{"compound": "LiNbS3", "space_group": "R3c", "method": "HSE06@PBE", "calculated smallest direct gap [eV]": 1.517}